Calculated properties

crystal	symmetry	functional	volume [Å³ per atom]
Cu6SnSb	Pmm2	PBE	15
ordered Cd0.6Zn0.4Se	R3m	r²SCAN	26
Ru5Ni	P-3m1	r²SCAN	13
GaScO3	R3m	PBE	12